[DFT-HSE06] La5Mg2Mn3O15 (space group P-1): sizes of the largest moments within atomic spheres (Mn) = 3.86 μB